{"formula": "α-quartz silicon dioxide", "sg": "P3₂21", "case": "(N_O + Al_Si) complex, charge +1, spin 1/2, about C1 symmetry, nucleus: O with 1 Si at 1.59 Å and 1 Al at 1.69 Å, 2.61 Å from the atom with the most spin", "xc": "DD-PBE0 on HSE06 geometries", "isotropic ¹⁷O hyperfine coupling a [MHz]": -9.83, "axial ¹⁷O hyperfine coupling b (A∥ = a + 2b) [MHz]": -1.95, "quadrupole coupling eQVzz/h of ¹⁷O [MHz]": -3.13, "net spin on the atom (in its Voronoi cell) [electrons]": 0.011}
{"formula": "amorphous HfOF2", "case": "top Hf atom (originally bonded to 6 F) carrying 3 hfac (the surface has 3 F fewer), 1.39 nm² cell", "xc": "r2SCAN+rVV10", "remark": "a state may be metastable; crowded by its periodic images; one site of one small amorphous model", "Bader charge of the Hf atom [e]": 2.90, "total Bader charge of the ligands [e]": -2.15, "outward displacement of the Hf atom [Å]": 0.21, "length of the Hf atom's shortest bond to the surface [Å]": 2.06, "number of the Hf atom's remaining bonds to the surface": 4}
{"formula": "reaction of RhH(CO)₄ with HI to form RhI(CO)₄ and H₂ in the gas phase", "xc": "transition-state theory with Eckart tunneling on ωB97M-V//ωB97X-D3(BJ)", "remark": "this method missed its lab check on rates", "log10 of the rate constant in cm³ molecule⁻¹ s⁻¹ (100 °C, high-pressure limit)": -28.8, "log10 of the rate constant in cm³ molecule⁻¹ s⁻¹ (200 °C, high-pressure limit)": -25.3, "log10 of the rate constant in cm³ molecule⁻¹ s⁻¹ (300 °C, high-pressure limit)": -23.1, "log10 of the rate constant in cm³ molecule⁻¹ s⁻¹ (400 °C, high-pressure limit)": -21.5}
{"formula": "hydroxylated α-Al2O3(0001), with 15.3 bridging OH per nm²", "case": "band of the antisymmetric deformation of CH3 bonded to Si (6 modes per cell) at the reacting site after the step O-H* + SiMe3Cl → O-SiMe3* + HCl, 1.4 nm² cell", "xc": "rev-vdW-DF2", "remark": "not checked against measurements; the product may have lower forms", "infrared intensity (per cell, field normal to the surface) [km/mol]": 8.7}